DFT results

r2SCAN+rVV10 with HSE06 band edges run on rhombohedral MnTiO3(10-14)/rhombohedral LaAlO3(11-20) junction finished: hole barrier from MnTiO3 into LaAlO3 = 1.10 eV, electron barrier from LaAlO3 into MnTiO3 = -0.79 eV
r2SCAN+rVV10 with HSE06 band edges run on orthorhombic Sr2SnS4(010)/orthorhombic BaMgF4(010) junction finished: hole barrier from Sr2SnS4 into BaMgF4 = 4.79 eV, electron barrier from BaMgF4 into Sr2SnS4 = -1.09 eV
r2SCAN+rVV10 with dielectric-dependent hybrid r2SCAN band edges run on tetragonal HgCdTe2(100) [zincblende (110)]/cubic InSb(110) junction, lattice match 2 (remark: not checked against measurements) finished: hole barrier from HgCdTe2 into InSb = -0.52 eV, electron barrier from InSb into HgCdTe2 = -0.08 eV
r2SCAN+rVV10 with HSE06 band edges run on tetragonal AlInAs2(112) [zincblende (110)]/B3 BeTe(110) junction (remark: not checked against measurements) finished: hole barrier from AlInAs2 into BeTe = 0.20 eV, electron barrier from BeTe into AlInAs2 = -0.79 eV
r2SCAN+rVV10 with HSE06 band edges run on cubic PbS(111)/rhombohedral YOF(0001) junction finished: hole barrier from PbS into YOF = 3.50 eV
r2SCAN+rVV10 with HSE06 band edges run on cubic ZnSe(110)/monoclinic AlGa3N4(010) [wurtzite (11-20)] junction finished: hole barrier from ZnSe into AlGa3N4 = 0.73 eV, electron barrier from AlGa3N4 into ZnSe = -0.66 eV
r2SCAN+rVV10 with HSE06 band edges run on orthorhombic AgCuS(010)/cubic RuS2(100) junction finished: hole barrier from AgCuS into RuS2 = 1.20 eV, electron barrier from RuS2 into AgCuS = 0.58 eV
r2SCAN+rVV10 with HSE06 band edges run on I4/mmm Bi2O2Se(103) on R-3m GeSb2Te4(0001) finished: hole barrier from Bi2O2Se into GeSb2Te4 = -0.77 eV